amorphous Ga2O3, O atom (bonded to 3 Ga; 3.80 Å from the defect) at interstitial H (charge -1; as a hydroxyl; nearest metals Ga at 2.4 Å, Ga at 2.5 Å, Ga at 2.7 Å, Ga at 2.9 Å and Ga at 3.2 Å)
functional: r2SCAN
remark: not checked against measurements; a learned potential made the glass; metals trap two of the electrons; includes a lasting rearrangement of the glass; without the cell's charged background, about 0.2 eV higher per unit of positive charge; with the core hole its sign may differ
initial-state O 1s binding-energy shift (relative to its element's mean in the defect-free film): -0.55 eV
initial-state O 1s binding-energy shift (relative to the same atom without the defect): 0.23 eV

hafnium oxide (Pca2$_1$, #29), nearest-neighbor Ta$_\text{Hf}$–Si$_\text{Hf}$ pair, ground-state configuration in each charge state
functional: HSE06
remark: its two charges lie on unlike sites or axes; not checked against measurements
transition level above valence band (-1/-2): 5.15 eV
pressure coefficient of the transition level's height above the valence band (-1/-2): 24 meV/GPa
pressure coefficient of the transition level's depth below the conduction band (-1/-2): -15 meV/GPa

the reaction Mo((CH3)3CN)2(N(CH3)2)2* → Mo(CH3C(CH2)(CH3)N)((CH3)3CN)(N(CH3)2)2* + H* on Mo(321) precovered with 3.0 N(CH3)2 per nm², 1.67 nm² cell
functional: rev-vdW-DF2
remark: this method missed its lab check on clean surfaces' barriers; the program warned about an electronic state; an adsorbed state may be short-lived
activation barrier from the adsorbed reactant: 0.53 eV

amorphous indium gallium zinc oxide with an atomic ratio of In:Ga:Zn = 3:1:1, O atom (bonded to 3 In and 1 Ga; 3.90 Å from the defect) at interstitial H (charge +1; as a hydroxyl; nearest metals Zn at 2.3 Å, In at 2.6 Å, In at 2.6 Å, In at 2.6 Å and In at 3.0 Å)
functional: LAK on r2SCAN geometries
remark: such values missed their lab check; a learned potential made the glass; the structure isn't a minimum in HSE06; includes a lasting rearrangement of the glass
quadrupole coupling C_Q of ¹⁷O: 2.44 MHz

HfSiO4 (I41/amd), Mo migration by the interstitial mechanism, path: the lowest for long-range travel along one line, charge +2
functional: r2SCAN
remark: the supercell may bias an open shell's anisotropy; not checked against measurements
migration barrier at a hydrostatic volume change of -1.5%: 1.137 eV
migration barrier at a hydrostatic volume change of +1.5%: 1.014 eV
migration barrier at -2% biaxial strain in the (001) plane: 1.338 eV
migration barrier at +2% biaxial strain in the (001) plane: 0.787 eV
migration barrier at -1% strain under uniaxial stress along [100] in the most favourable orientation: 1.196 eV
migration barrier at +1% strain under uniaxial stress along [100] in the most favourable orientation: 1.060 eV

molybdenum mononitride (Pnma, #62), vacancy-assisted Ga migration, on the Mo site, paired with a V_Mo, axes b < c < a
functional: optB86b-vdW on r2SCAN geometries
remark: not checked against measurements; the perfect host can distort, which makes this less sure; a structure wasn't relaxed in its final electronic state; activation energies built on it missed their lab check
migration barrier (within the (100) plane): 3.31 eV
upper bound on the migration barrier (in all three dimensions): 3.61 eV
top of the highest hop in which the guest moves (above the lowest guest-vacancy pair): 0.99 eV

a single Bi adatom at a close-packed step of V(110)
functional: transition-state theory on r2SCAN+rVV10 with PBEsol's prefactor
remark: this method missed its lab check on barriers; the search for paths was incomplete; the adatom is metastable, as it's lower once it enters or rearranges the surface; the prefactor is assumed, and may be tenfold off
rate per path of descending the step by exchange (25 °C): 4.3e+07 s⁻¹
rate per path of descending the step by exchange (100 °C): 3.2e+08 s⁻¹
rate per path of descending the step by exchange (250 °C): 3.1e+09 s⁻¹
rate per path of descending the step by exchange (400 °C): 1.1e+10 s⁻¹

monolayer CuBiP$_2$Se$_6$ in the CuInP$_2$S$_6$ structure, polarization up, relaxed from polar initial positions
functional: PBEsol
remark: not checked against measurements; another form is lower than the polar one
valence band maximum relative to the vacuum above: -5.463 eV
conduction band minimum relative to the vacuum above: -4.193 eV

α-cristobalite SiO2(101) with 4.9 NH2 per nm², etch step (*O)3SiF + HF(g) → (*O)2SiF2 + *OH (HF breaking the Si-O back bond), 1.63 nm² cell
functional: transition-state theory on HSE06-D3(BJ)//r2SCAN+rVV10
remark: r2SCAN+rVV10 missed its lab check on barriers; the surface is metastable, as it has a lower form
log10 of the rate of crossing the barrier in s⁻¹ (from the gas at 1 Torr, per free site, 25 °C): -12.5
log10 of the rate of crossing the barrier in s⁻¹ (from the gas at 1 Torr, per free site, 250 °C): -6.1
log10 of the rate of crossing the barrier in s⁻¹ (from the gas at 1 Torr, per free site, 600 °C): -2.6
log10 of the rate constant of crossing the barrier in s⁻¹ (from the adsorbed state, 25 °C): -12.4
log10 of the rate constant of crossing the barrier in s⁻¹ (from the adsorbed state, 250 °C): -1.8
log10 of the rate constant of crossing the barrier in s⁻¹ (from the adsorbed state, 600 °C): 3.9

α-alumina, Ag$_\text{i}$, charge +1, atom: O with 4 Al at 1.89 to 2.12 Å and 1 Ag at 2.18 Å, 2.2 Å from the defect
functional: r2SCAN ΔSCF
remark: such values missed their lab check; metastable, as the same atoms form a lower defect
core-level O 1s binding-energy shift (relative to the perfect crystal): 0.14 eV
initial-state part of the O 1s shift (relative to the perfect crystal): 0.65 eV
final-state (screening) part of the O 1s shift (relative to the perfect crystal): -0.51 eV

rhombohedral lanthanum aluminate (R$\bar{3}$c, #167), H$_\text{i}$, -1 charge state, C$_i$ symmetry
functional: PBEsol at r2SCAN's lattice
mean distance from H to 2 La neighbours (for the defect's H, 80-site cell, one k-point): 1.949 Å

amorphous Al$_2$O$_3$ film on a β-Ga$_2$O$_3$($\bar{2}$01) substrate, interstitial H (charge -1; 1.1 Å into the amorphous Al2O3 from the interface; nearest its centre are H at 0.0 Å, Ga at 1.6 Å and Al at 2.3 Å) in a stack
functional: PBEsol on HSE06 geometries
remark: atoms' shifts narrowly missed their lab check; one small model of the interface; the glass has partly ordered
initial-state Ga 2p binding-energy shift caused by the defect (one atom 1.6 Å from the defect's centre): -0.90 eV
initial-state Al 2p binding-energy shift caused by the defect (one atom 2.3 Å from the defect's centre): -0.36 eV
initial-state O 1s binding-energy shift caused by the defect (one atom 2.3 Å from the defect's centre): -0.45 eV
initial-state Al 2p binding-energy shift caused by the defect (one atom 2.5 Å from the defect's centre): -0.34 eV
initial-state O 1s binding-energy shift caused by the defect (one atom 2.5 Å from the defect's centre): -1.04 eV
initial-state O 1s binding-energy shift caused by the defect (one atom 2.6 Å from the defect's centre, the 3rd highest in value of 3 sorts there): -0.98 eV

IGZO (P2/m, #10), nearest-neighbor F$_\text{i}$–Hf$_\text{In}$ pair, cation-ordered model, 6-fold O-coordinated In site, mean neighbour distance 2.19 Å, spin moment 0 μB at charge +2 and 1 μB at charge +1
functional: r2SCAN
remark: the same atoms are lower as another defect; a lower electronic state was found; one charge would lose its carrier to a band; one vibration describes it poorly; such values missed their lab check
Huang Rhys factor (charge +2, from the geometry of charge +1): 10
effective phonon energy (charge +2, along the +2/+1 configuration coordinate): 27 meV
effective phonon energy (charge +1, along the +2/+1 configuration coordinate): 28 meV

ordered Ga$_{0.75}$Al$_{0.25}$P (P$\bar{4}$3m, #215), Nb$_\text{Al}$, alloy with an ordered atomic arrangement
functional: DD-RSH-CAM
distance from the Nb atom to its nearest neighbour, P (charge +2): 2.39 Å
displacement of the Nb atom from the lattice site (charge +2): 0.02 Å
distance from the Nb atom to its nearest neighbour, P (charge +1): 2.41 Å
displacement of the Nb atom from the lattice site (charge +1): 0.02 Å
distance from the Nb atom to its nearest neighbour, P (charge 0): 2.44 Å
displacement of the Nb atom from the lattice site (charge 0): 0.01 Å

splitting of chemisorbed CH$_3$N(CH$_2$)CH$_3$ into adsorbed CH$_3$N(CH$_2$)CH$_2$ and a hydrogen adatom on Al-terminated Ni$_2$Al$_3$(10$\bar{1}$1)
functional: rev-vdW-DF2
C-H distance in the transition state (breaking bond): 1.54 Å
magnitude of the transition state's imaginary frequency (rigid slab): 1389 cm-1
net Bader charge on the adsorbate in the transition state: -1.69 e
zero-point correction to the forward barrier: -0.20 eV

cubic yttrium oxide, nearest-neighbor H$_\text{i}$–Al$_\text{Y}$ pair, charge +1, on the Y site with 6 O at 2.25 to 2.33 Å, atom: O with 1 H at 0.99 Å, 3 Y at 2.34 to 2.46 Å, 1 Al at 2.79 Å and 1 O at 2.79 Å, 1.0 Å from the defect
functional: PBEsol ΔSCF on r2SCAN geometries
remark: such values missed their lab check
core-level O 1s binding-energy shift (relative to the perfect crystal): 1.95 eV

reaction Ni(iPr-dad)2* → Ni(CH3CH(CH3)NCHCHNC(CH3)CH3)(iPr-dad)* + H* on Ni/Si-terminated NiSi(111) precovered with 3.9 CH3 per nm², 1.54 nm² cell, iPr-dad: 1,4-diisopropyl-1,4-diazabutadiene
functional: rev-vdW-DF2
remark: this method missed its lab check on clean surfaces' barriers; any barrier to entering the layer is left out
energy of the transition state relative to the gas-phase reactant: -0.22 eV

zincblende gallium antimonide (F$\bar{4}$3m, #216), diffusion of interstitial Cl, path: the lowest for long-range travel, charge -1
functional: r2SCAN
remark: a rival form or path lies close; not checked against measurements
lowest principal value of the saddle's elastic dipole less the ground state's orientation average (positive if it expands the crystal): -10.0 eV
middle principal value of the saddle's elastic dipole less the ground state's orientation average (positive if it expands the crystal): 5.0 eV
highest principal value of the saddle's elastic dipole less the ground state's orientation average (positive if it expands the crystal): 5.0 eV

gas-phase insertion Mo((CH3)3CN)2Cl2 + SiF2 → Mo((CH3)3CN)2(SiClF2)Cl
functional: ωB97X-D3(BJ)
Mo-Cl distance (reacting bond in the first reactant): 2.29 Å
Mo-Cl Mayer bond order (reacting bond in the first reactant): 0.93
Hirshfeld charge on the Mo in the first reactant: 0.70 e

indium zinc oxide (amorphous, 2 In per 1 Zn), O atom (bonded to 3 In and 1 Zn; 3.83 Å from the defect) at an O vacancy holding one H (charge -1; as H on metal; the missing O was bonded to 3 In and 1 Zn; nearest metals In at 1.9 Å, In at 2.1 Å, In at 2.6 Å, Zn at 2.7 Å and In at 2.9 Å)
functional: LAK on r2SCAN geometries
remark: such values missed their lab check; a learned potential made the glass; it may ionize in a larger cell; metals trap two of the electrons, and in HSE06 such forms are almost never as stable as charge +1
quadrupole coupling C_Q of ¹⁷O: 2.18 MHz

amorphous HfO$_2$/monolayer WS$_2$ stack, O atom (bonded to 3 Hf at 1.99 to 2.08 Å; 4.4 Å from the defect's centre; 4.1 Å into the amorphous HfO2 from the other interface) at an O vacancy (charge 0; 6.2 Å into the amorphous HfO2 from the interface) in a stack
functional: PBEsol ΔSCF on HSE06+D3(BJ) geometries
remark: atoms' shifts narrowly missed their lab check; one small model of the interface
core-level O 1s binding-energy shift (relative to the mean line inside the amorphous HfO2 without the defect): -0.23 eV
initial-state part of the O 1s shift (relative to the mean line inside the amorphous HfO2 without the defect): -0.31 eV
final-state (screening) part of the O 1s shift (relative to the mean line inside the amorphous HfO2 without the defect): 0.08 eV

atomically adsorbed chlorine on CO-covered CoSi$_2$(111) (Si-terminated, initial CO coverage 3.6/nm²), slab cell with a surface area of 1.12 nm²
functional: rev-vdW-DF2
net Bader charge on the adsorbate: -0.73 e
work function change on adsorption: 0.21 eV
highest harmonic wavenumber of the adsorbate: 309 cm-1

uncovered (100) face of copper, surface Cu atom (bonded to 8 Cu, and to C of the adsorbate; 0.1 Å above the adsorbate-free surface's top heavy atom; one of 2 alike) beside intact adsorbed aniline, surface concentration Γ = 0.99 nm⁻²
functional: RPBE ΔSCF on r2SCAN+rVV10 geometries
remark: its lab check passed, but had no case like this
core-level Cu 2p3/2 binding energy (from the Fermi level, calibrated to one measured line): 932.63 eV
core-level Cu 2p3/2 binding-energy shift (relative to the substrate's own line): -0.18 eV

alpha-germanium, nearest-neighbor N$_\text{Ge}$–B$_\text{Ge}$ pair, net magnetization 2 μB (q = -2), 1 μB (q = -3)
functional: DD-r2SCAN
remark: one charge is never the lowest (negative U); the spin is unsure; it has rearranged away from the named sites; the pair isn't bound at some charges; such values missed their lab check
vertical photoionization energy (electron release from charge -3): 0.25 eV
vertical emission energy if radiative (hole capture at charge -3): 0.45 eV

amorphous Ga-Zn oxide (Ga:Zn = 5:1), O atom (bonded to 2 Ga and 1 Zn; 2.65 Å from the defect) at an O vacancy holding two H (charge +2; as one H on metal and a hydroxyl; the missing O was bonded to 2 Ga and 1 Zn; nearest metals Ga at 1.8 Å, Ga at 2.1 Å, Zn at 2.5 Å, Ga at 2.9 Å and Ga at 3.1 Å)
functional: LAK on r2SCAN geometries
remark: such values missed their lab check; a learned potential made the glass
quadrupole coupling C_Q of ¹⁷O: 4.50 MHz

silicon carbodiimide nitride (Aea2, #41), Mo$_\text{Si}$
functional: G0W0@r2SCAN + r2SCAN relaxation energies
remark: less sure for a partly filled d or f shell; the host's gap may be too narrow; not converged with the cell's size; not checked against measurements
transition level above valence band (+2/+1): 1.32 eV

silicon-I, nearest-neighbor F$_\text{i}$–Se$_\text{Si}$ pair, charge 0, spin 1/2, about Cs symmetry, nucleus: Si with 3 Si at 2.34 Å and 1 Se at 2.41 Å, 4.15 Å from the atom with the most spin
functional: PBEsol on HSE06 geometries
remark: probably depends on the cell's size; sensitive to the k-mesh; the isotropic part lacks core polarization
isotropic ²⁹Si hyperfine coupling a: -3.56 MHz
axial ²⁹Si hyperfine coupling b (A∥ = a + 2b): -5.08 MHz

β-Si$_3$N$_4$(0001) with surface densities of 6.0 nm⁻² for NH$_2$ and 6.0 nm⁻² for NH, band of the symmetric C-H stretch of CH2 bonded to C and Si (mixed with the symmetric C-H stretch of CH3 bonded to O; one mode per cell) at the reacting site after the step N-H* + Si(nPr)(OMe)3 → N-Si(nPr)(OMe)2* + MeOH, 1.5 nm² per periodic cell
functional: rev-vdW-DF2
remark: the product may have lower forms
mean length of the stretching bonds: 1.108 Å

HF$_2$⁻ cleavage of Si-C in SiF$_3$-CF$_3$(aq), a cluster model of a low-κ film as made or after plasma, microsolvated by 3 extra waters, 1 mol/L etchant, associative route
functional: r2SCAN-D4/SMD//B3LYP-D4
remark: this method missed its lab check; the change with temperature is unreliable
log10 of the Eyring rate per bond in s⁻¹ (80 °C, 1 mol/L of etchant): -2.4

one W atom incorporated in the a-SiC:H network with 42% H, net charge +1, mean of per-cell minimum-energy sites
functional: r2SCAN
remark: this method missed its lab check; the glass is a bond-switching model; an electronic state is unsure
distance from W to its nearest atom: 1.69 Å

zirconium (P6$_3$/mmc, #194), vacancy-assisted K migration, replacing zirconium, with a zirconium-site vacancy as its partner
functional: r2SCAN
remark: this method missed its lab check on differences between solutes
activation energy of diffusion with equilibrium vacancies: 2.67 eV
activation energy of diffusion at a fixed vacancy concentration: 0.37 eV

gaseous PtCp(OH), name: (cyclopentadienyl)(hydroxo)platinum
functional: binary-encounter-Bethe (BEB) theory on G0W0 levels//ωB97X-D3(BJ)
remark: not checked against measurements
peak total electron-impact ionization cross section: 21.4 Å²
electron energy at the peak of the ionization cross section: 74 eV